Within HSE12s, CsSnSb [R3m] is found to have a calculated energy band gap of 0.58 eV.
GaAuBaGe2 [No. 119] was studied in optPBE-vdW, where its calculated energy band gap equals 0.00 eV.